NaKHgTe (F-43m) was studied in DFT (PBEsol), where its static k value equals 18.